Q: What does DFT-r2SCAN give for Y2CoGe2 in C2/m?
A: The elastic tensor component C46 is 3.1 GPa.

Q: What does DFT-r2SCAN give for Ga4 Pt1 Rh1 Y2 in Amm2, No. 38?
A: The elastic tensor component C11 is 142 GPa, the elastic tensor component C12 is 112 GPa, the elastic tensor component C13 is 61.5 GPa, the elastic tensor component C22 is 200 GPa, the elastic tensor component C23 is 88.6 GPa and the elastic tensor component C33 is 165 GPa.

Task: estimate the DFT-r2SCAN result for TiPd2Au in Pmmn.
Answer: elastic tensor component C11 293 GPa, elastic tensor component C12 111 GPa, elastic tensor component C13 141 GPa, elastic tensor component C22 317 GPa, elastic tensor component C23 132 GPa and elastic tensor component C33 293 GPa

Q: What does DFT-r2SCAN give for Mg5Pd4Zn4 in I4/m?
A: The elastic tensor component C11 is 108 GPa, the elastic tensor component C12 is 73.0 GPa, the elastic tensor component C13 is 80.0 GPa, the elastic tensor component C33 is 92.0 GPa, the elastic tensor component C44 is 41.8 GPa and the elastic tensor component C66 is 28.8 GPa.

Task: estimate the DFT-r2SCAN result for Hf5 Ru3 in P4/mmm, No. 123.
Answer: elastic tensor component C11 338 GPa, elastic tensor component C12 91.6 GPa, elastic tensor component C13 105 GPa, elastic tensor component C33 264 GPa, elastic tensor component C44 82.0 GPa and elastic tensor component C66 71.7 GPa

Q: What does r²SCAN+rVV10 give for Ag1 Ca2 N1 Sr1 in P4/mmm, No. 123?
A: The elastic tensor component C11 is 103 GPa, the elastic tensor component C12 is 26.9 GPa, the elastic tensor component C13 is 23.8 GPa, the elastic tensor component C33 is 91.0 GPa, the elastic tensor component C44 is 21.3 GPa and the elastic tensor component C66 is 24.3 GPa.

Q: What does DFT-r2SCAN give for Co1 Pt1 Si1 in F-43m, No. 216?
A: The elastic tensor component C11 is 315 GPa, the elastic tensor component C12 is 94.6 GPa and the elastic tensor component C44 is 66.7 GPa.

Task: estimate the DFT-r2SCAN result for Ca1 Ge2 Nb1 O7 in C2, No. 5.
Answer: elastic tensor component C44 40.9 GPa, elastic tensor component C55 74.2 GPa, elastic tensor component C66 55.1 GPa, elastic tensor component C15 -9.7 GPa, elastic tensor component C25 37.5 GPa and elastic tensor component C35 14.8 GPa

Q: What does DFT-r2SCAN give for Ag1 Cu2 Mn1 Se4 in I-42m, No. 121?
A: The elastic tensor component C11 is 70.8 GPa, the elastic tensor component C12 is 57.2 GPa, the elastic tensor component C13 is 56.3 GPa, the elastic tensor component C33 is 68.9 GPa, the elastic tensor component C44 is 14.2 GPa and the elastic tensor component C66 is 17.1 GPa.

Task: estimate the DFT-r2SCAN result for Mg4 Pd3 Pt1 in R-3m, No. 166 (remark: elastically unstable).
Answer: elastic tensor component C11 174 GPa, elastic tensor component C12 91.4 GPa, elastic tensor component C13 66.0 GPa, elastic tensor component C33 199 GPa, elastic tensor component C44 16.4 GPa and elastic tensor component C14 -35.5 GPa

Q: What does r²SCAN+U give for Fe2 O6 W1 in Pbcn, No. 60?
A: The elastic tensor component C44 is 92.9 GPa, the elastic tensor component C55 is 112 GPa and the elastic tensor component C66 is 63.9 GPa.

Q: What does DFT-r2SCAN give for Ga2 Ti5 V1 in P-4m2, No. 115?
A: The elastic tensor component C11 is 214 GPa, the elastic tensor component C12 is 73.9 GPa, the elastic tensor component C13 is 69.7 GPa, the elastic tensor component C33 is 225 GPa, the elastic tensor component C44 is 58.0 GPa and the elastic tensor component C66 is 65.6 GPa.

Task: estimate the r²SCAN+rVV10 result for Se3 Ta1 in P21/m, No. 11.
Answer: elastic tensor component C46 18.8 GPa

Task: estimate the DFT-r2SCAN result for In2 O5 P1 in P-1, No. 2.
Answer: elastic tensor component C44 48.9 GPa, elastic tensor component C55 57.2 GPa, elastic tensor component C66 42.6 GPa, elastic tensor component C14 10.0 GPa, elastic tensor component C15 -3.6 GPa and elastic tensor component C16 -2.4 GPa

Q: What does r²SCAN+rVV10 give for Ir1 Pd2 Te6 in P-31m, No. 162?
A: The elastic tensor component C11 is 133 GPa, the elastic tensor component C12 is 57.2 GPa, the elastic tensor component C13 is 37.7 GPa, the elastic tensor component C33 is 72.0 GPa, the elastic tensor component C44 is 25.6 GPa and the elastic tensor component C15 is 8.4 GPa.

Task: estimate the DFT-r2SCAN result for Hf3 S6 Sc1 in C2/m, No. 12.
Answer: elastic tensor component C44 60.1 GPa, elastic tensor component C55 62.9 GPa, elastic tensor component C66 56.7 GPa, elastic tensor component C15 -15.6 GPa, elastic tensor component C25 19.5 GPa and elastic tensor component C35 0.6 GPa

Q: What does DFT-r2SCAN give for O4 Ru1 Y1 in P21/c, No. 14 (remark: elastically unstable)?
A: The elastic tensor component C44 is 104 GPa, the elastic tensor component C55 is 63.8 GPa, the elastic tensor component C66 is -30.7 GPa, the elastic tensor component C15 is 6.0 GPa, the elastic tensor component C25 is 17.1 GPa and the elastic tensor component C35 is -8.6 GPa.

Task: estimate the DFT-r2SCAN result for Ge1 Hg2 O4 in Fddd, No. 70.
Answer: elastic tensor component C44 8.7 GPa, elastic tensor component C55 42.0 GPa and elastic tensor component C66 13.3 GPa

Q: What does DFT-r2SCAN give for CaMg8Ga4 in I4/mmm?
A: The elastic tensor component C11 is 92.0 GPa, the elastic tensor component C12 is 25.0 GPa, the elastic tensor component C13 is 25.7 GPa, the elastic tensor component C33 is 88.0 GPa, the elastic tensor component C44 is 18.7 GPa and the elastic tensor component C66 is 34.5 GPa.

Task: estimate the r²SCAN+U+rVV10 result for Fe1 O4 V1 in P-1, No. 2.
Answer: elastic tensor component C44 42.4 GPa, elastic tensor component C55 53.9 GPa, elastic tensor component C66 56.5 GPa, elastic tensor component C14 -8.7 GPa, elastic tensor component C15 -16.6 GPa and elastic tensor component C16 -19.3 GPa

Q: What does DFT-r2SCAN give for Mo1 Ni8 in I4/mmm, No. 139?
A: The elastic tensor component C11 is 387 GPa, the elastic tensor component C12 is 112 GPa, the elastic tensor component C13 is 200 GPa, the elastic tensor component C33 is 315 GPa, the elastic tensor component C44 is 142 GPa and the elastic tensor component C66 is 58.8 GPa.

Task: estimate the DFT-r2SCAN result for Al6 Co1 Ni5 in Cmmm, No. 65.
Answer: elastic tensor component C11 331 GPa, elastic tensor component C12 55.2 GPa, elastic tensor component C13 137 GPa, elastic tensor component C22 331 GPa, elastic tensor component C23 137 GPa and elastic tensor component C33 244 GPa

Task: estimate the DFT-r2SCAN result for Co12 Li2 P7 in P-6, No. 174.
Answer: elastic tensor component C11 327 GPa, elastic tensor component C12 147 GPa, elastic tensor component C13 137 GPa, elastic tensor component C33 260 GPa and elastic tensor component C44 115 GPa

Q: What does DFT-r2SCAN give for B7 Fe4 Nb3 in Cmcm, No. 63?
A: The elastic tensor component C44 is 197 GPa, the elastic tensor component C55 is 212 GPa and the elastic tensor component C66 is 217 GPa.

Task: estimate the DFT-r2SCAN result for Mo1 Ru7 in P-6m2, No. 187.
Answer: elastic tensor component C11 578 GPa, elastic tensor component C12 198 GPa, elastic tensor component C13 190 GPa, elastic tensor component C33 654 GPa and elastic tensor component C44 191 GPa

Task: estimate the DFT-r2SCAN result for SrMgAuZn2 in Imm2.
Answer: elastic tensor component C11 70.7 GPa, elastic tensor component C12 43.9 GPa, elastic tensor component C13 47.4 GPa, elastic tensor component C22 67.9 GPa, elastic tensor component C23 45.7 GPa and elastic tensor component C33 84.4 GPa

Q: What does DFT-r2SCAN give for Ta6Nb5 in C2/m?
A: The elastic tensor component C44 is 54.1 GPa, the elastic tensor component C55 is 55.1 GPa, the elastic tensor component C66 is 55.7 GPa, the elastic tensor component C15 is 0.6 GPa, the elastic tensor component C25 is -5.8 GPa and the elastic tensor component C35 is 6.5 GPa.

Task: estimate the DFT-r2SCAN result for Au3 P7 Si1 in P21/m, No. 11.
Answer: elastic tensor component C46 -11.5 GPa

Q: What does DFT-r2SCAN give for CaMgZn2Ga2 in P-3m1?
A: The elastic tensor component C11 is 152 GPa, the elastic tensor component C12 is 37.0 GPa, the elastic tensor component C13 is 23.5 GPa, the elastic tensor component C33 is 82.7 GPa, the elastic tensor component C44 is 26.1 GPa and the elastic tensor component C14 is 3.6 GPa.

Q: What does DFT-r2SCAN give for Cu2 Ga3 Ni1 Sc1 Zr2 in Amm2, No. 38?
A: The elastic tensor component C44 is 69.4 GPa, the elastic tensor component C55 is 92.9 GPa and the elastic tensor component C66 is 95.6 GPa.

Task: estimate the DFT-r2SCAN result for As1 Bi1 Ga1 O6 in P-31c, No. 163.
Answer: elastic tensor component C11 316 GPa, elastic tensor component C12 132 GPa, elastic tensor component C13 104 GPa, elastic tensor component C33 226 GPa, elastic tensor component C44 95.7 GPa and elastic tensor component C15 24.7 GPa

Q: What does DFT-r2SCAN give for MoNi6Zn in P4/mmm?
A: The elastic tensor component C11 is 319 GPa, the elastic tensor component C12 is 175 GPa, the elastic tensor component C13 is 177 GPa, the elastic tensor component C33 is 302 GPa, the elastic tensor component C44 is 143 GPa and the elastic tensor component C66 is 141 GPa.